First-principles data

Task: estimate the r²SCAN result for a sheet of VSnS3Se (P21/m) (2 layers).
Answer: E_vac − EF 5.90 eV

In the lab, In (tetragonal, I4/mmm) shows a work function of 4.12 eV.
Task: estimate the PBE result for a (111)-oriented surface of bcc indium (8.6 Å film).
Answer: E_vac − EF 3.86 eV

Q: What does PBE give for the (100) surface of PtCu6 (C2/m) (8.6 Å film)?
A: The E_vac − EF is 4.56 eV.

Measurements on Cu (Fm-3m) find a work function of 4.47 eV (mean of literature values).
Task: estimate the r²SCAN result for a (0001)-oriented surface of hcp copper (8.3 Å film).
Answer: E_vac − EF 4.86 eV

Task: estimate the BLYP result for Br substituting for Te (next to 1 Al and 2 In) in a sheet of In2Al2Se3Te3 (1 in 6).
Answer: E_vac − EF 4.50 eV

Q: What does r²SCAN give for a (100)-oriented surface of TiCoSi (Pnma) (12.1 Å film)?
A: The E_vac − EF is 4.90 eV.

Q: What does WC give for a (100)-oriented surface of PtNiSi2 (Pmn21) (10.6 Å film)?
A: The E_vac − EF is 4.83 eV.

Experimentally, WN (phase not stated) has a work function of 5 eV (capacitor top electrode material).
Task: estimate the LDA result for a (11-20)-oriented surface of δ-tungsten mononitride (P-6m2) (7.1 Å film).
Answer: E_vac − EF 4.78 eV